DFT results

Ga1 In3 Se3 Te1 (P3m1), substitutional Sb impurity at the Se site (site 1 of 3), 1 of 12 replaced
functional: PET-OMat-S+D3(BJ) (machine-learned potential)
substitution energy: 1.19 eV

P1 Pb1 Se1 Y1(110) (P4/mmm), 8.9 Å slab
functional: PET-OMAD-S (machine-learned potential)
specific surface energy: 0.43 J m-2

hexagonal cadmium(II) telluride, neutral vacant Cd site, cell size N_atoms = 36
functional: GGA-PBE
avg. 1NN radial relaxation around the defect (+ outward, − inward): -0.199 Å
maximum displacement of a host atom from its unrelaxed position: 0.241 Å

TeSe5 (C2)
functional: PET-MAD-S 1.6 (machine-learned potential)
shear modulus (VRH average): 5.94 GPa
Young's modulus E in the Hill approximation: 14.83 GPa
highest Γ-point phonon frequency of the simulation cell: 228.3 cm⁻¹
polycrystalline Poisson's ratio ν (Hill average): 0.248
longitudinal sound speed in the polycrystalline material: 1.951 km/s
polycrystalline transverse sound velocity: 1.130 km/s

C3 Nb1 Si2(11-20) (P3m1), 6.3 Å slab
functional: GGA-PBEsol
specific surface energy: 2.16 J m-2

In2 S1 Te2(010) (Cm), 8.5 Å slab
functional: GGA-PBEsol
ionisation energy: 5.49 eV

Bi2 Sb2 Se3 Te3 (Pm), two-dimensional crystal, 2 layers thick
functional: PBE+D3(BJ)
remark: doubtful
E_vac − E_CBM: 4.91 eV

CsCaCl3 (caesium calcium chloride) (Cmmm), substitutional Cd impurity at the Ca site, ε_biaxial = -1.5%, strain plane (110) in the ordered-cell basis, doping level 1/6
functional: GGA-PBE
unit cell dimension a: 7.613 Å
lattice constant b: 7.761 Å
cell parameter along the c axis: 5.383 Å
average bond length at the dopant site (6 nearest neighbors): 2.660 Å
lattice volume change on a per-atom basis: -0.738 %

In1 Pt4 Sb1(010) (C2/m), 5.9 Å slab
functional: r²SCAN
WF: 4.83 eV

Ti1 W3(100) (C2/m), 8.9 Å slab
functional: r²SCAN
average DOS within approximately ±0.2 eV of the Fermi level: 0.911 states/eV per atom

Pt1 Sc2(001) (Pnma), 8.3 Å slab
functional: GGA-PBE
WF: 3.13 eV

ordered Sb2Se0.5Te2.5 (C2/m), substitutional Si impurity at the Sb site (next to 2 Se and 4 Te), x_Si = 25%
functional: rev-vdW-DF2
remark: doubtful
unit cell dimension a: 20.43 Å